Computed values

| Formula | Space group | Method | Result |
|---|---|---|---|
| RbIn4 | I4/mmm | r2SCAN+rVV10 | V/N 30.2 Å³/atom |
| MgSc2 | #63 | DFT-PBEsol | total magnetic moment per atom 0.00 μ_B/atom |